DFT results

Within optB86b-vdW on r2SCAN geometries, indium impurity atoms dissolved in cubic ZrC (zirconium(IV) carbide) (space group Fm-3m, cubic) (rich limits from the elemental reference phases or the onset of spontaneous vacancy formation, neglecting secondary compound phases) (remark: the same calculation in r2SCAN missed its lab check) is found to have an equilibrium E_a for C-vacancy-assisted diffusion from the ground-state site, Zr-rich of 3.32 eV and an equilibrium activation energy Q for diffusion via C vacancies in the C-rich limit, measured from its lowest-energy site of 5.97 eV.
Gold impurity atoms dissolved in cubic HfC (hafnium(IV) carbide) (space group Fm-3m, cubic) (rich limits from the elemental reference phases or the onset of spontaneous vacancy formation, neglecting secondary compound phases) was studied in optB86b-vdW on r2SCAN geometries (remark: the same calculation in r2SCAN missed its lab check), where its equilibrium E_a for C-vacancy-assisted diffusion from the ground-state site, Hf-rich equals 3.74 eV and its equilibrium activation energy Q for diffusion via C vacancies in the C-rich limit, measured from its lowest-energy site equals 5.16 eV.
Indium impurity atoms dissolved in hexagonal WC (tungsten monocarbide) (space group P-6m2, hexagonal) (rich limits from the elemental reference phases or the onset of spontaneous vacancy formation, neglecting secondary compound phases) was studied in optB86b-vdW on r2SCAN geometries (remark: the same calculation in r2SCAN missed its lab check; this route is in doubt), where its equilibrium E_a for C-vacancy-assisted diffusion from the ground-state site, W-rich equals 9.07 eV and its equilibrium activation energy Q for diffusion via C vacancies in the C-rich limit, measured from its lowest-energy site equals 10.54 eV.
Dissolved Ir in MoC (space group P-6m2) (rich limits set by the pure elements or spontaneous vacancies, ignoring other compounds) was studied in r2SCAN (remark: this method missed its lab check; may not be converged with the cell's size; this route is in doubt), where its equilibrium E_a for C-vacancy-assisted diffusion from the ground-state site, Mo-rich equals 8.53 eV and its equilibrium activation energy Q for diffusion via C vacancies in the C-rich limit, measured from its lowest-energy site equals 9.81 eV.